First-principles data

In2Mo3O12 (Pbcn), interstitial Al by DFT-r2SCAN → insertion voltage for a single Al atom 0.38 V, V(host + one Al atom) − V(host) 2.7 Å3, difference in total cell magnetic moment (with minus without one interstitial Al atom) 1 μB
L12 Cu$_{3}$Ag, interstitial Al (Al$_\text{i}$) by DFT-r2SCAN → insertion voltage for a single Al atom -0.13 V, V(host + one Al atom) − V(host) 20.5 Å3, difference in total cell magnetic moment (with minus without one interstitial Al atom) 0.00 μB
Co$_{3}$Ni (P6$_{3}$/mmc), interstitial Al (Al$_\text{i}$) by DFT-r2SCAN (remark: with one Co atom pushed out of its site, sensitive to the k-mesh) → insertion voltage for a single Al atom -1.15 V
MnP-type NiSi (Pnma), interstitial Al by DFT-r2SCAN (remark: with one Ni atom pushed out of its site) → insertion voltage for a single Al atom -0.65 V, V(host + one Al atom) − V(host) 20.2 Å3
Hg2CdTe3 (Cc), interstitial Al by r2SCAN+rVV10 → insertion voltage for a single Al atom -0.37 V, V(host + one Al atom) − V(host) 31.3 Å3, difference in total cell magnetic moment (with minus without one interstitial Al atom) 0.00 μB
Sc8C3N (R-3m), interstitial Al by DFT-r2SCAN → insertion voltage for a single Al atom -0.68 V, V(host + one Al atom) − V(host) 26.6 Å3, difference in total cell magnetic moment (with minus without one interstitial Al atom) 1.71 μB
CaGd$_{4}$O$_{7}$ (P-1), interstitial Al (Al$_\text{i}$) by DFT-r2SCAN → insertion voltage for a single Al atom -1.22 V, V(host + one Al atom) − V(host) 10.7 Å3, difference in total cell magnetic moment (with minus without one interstitial Al atom) -1 μB
TiGeSi (C2/c), interstitial Al (Al$_\text{i}$) by DFT-r2SCAN (remark: with one Si atom pushed out of its site) → insertion voltage for a single Al atom -0.88 V, V(host + one Al atom) − V(host) 23.8 Å3
Hg$_{2}$ZnSe$_{3}$ (Cc), interstitial Al (Al$_\text{i}$) by r2SCAN+rVV10 → insertion voltage for a single Al atom -0.14 V, V(host + one Al atom) − V(host) 23.9 Å3, difference in total cell magnetic moment (with minus without one interstitial Al atom) 0.00 μB
Ni5Ge2 (P63cm), interstitial Al by DFT-r2SCAN → insertion voltage for a single Al atom 0.20 V, V(host + one Al atom) − V(host) 11.2 Å3, difference in total cell magnetic moment (with minus without one interstitial Al atom) 0.00 μB
Al$_{5}$Ge (Cmmm), interstitial Al (Al$_\text{i}$) by DFT-r2SCAN (remark: with one Ge atom pushed out of its site) → insertion voltage for a single Al atom -0.42 V, V(host + one Al atom) − V(host) 34.0 Å3
MnNi$_{5}$ (Cmmm), interstitial Al (Al$_\text{i}$) by DFT-r2SCAN (remark: with one Ni atom pushed out of its site) → insertion voltage for a single Al atom -0.70 V, V(host + one Al atom) − V(host) 22.7 Å3
CoNi$_{7}$Si$_{8}$ (P-1), interstitial Al (Al$_\text{i}$) by DFT-r2SCAN (remark: with one Ni atom pushed out of its site, sensitive to the k-mesh) → insertion voltage for a single Al atom -0.67 V
PbO$_{2}$ (Pnma), interstitial Al (Al$_\text{i}$) by DFT-r2SCAN → insertion voltage for a single Al atom 2.26 V, V(host + one Al atom) − V(host) 45.1 Å3, difference in total cell magnetic moment (with minus without one interstitial Al atom) 0.00 μB
FeNi$_{7}$ (Fm-3m), interstitial Al (Al$_\text{i}$) by DFT-r2SCAN (remark: with one Ni atom pushed out of its site) → insertion voltage for a single Al atom -1.04 V, V(host + one Al atom) − V(host) 21.5 Å3
Hf$_{4}$Co$_{2}$Cd$_{5}$ (P2/m), interstitial Al (Al$_\text{i}$) by DFT-r2SCAN (remark: with one Cd atom pushed out of its site) → insertion voltage for a single Al atom -0.03 V, V(host + one Al atom) − V(host) 15.1 Å3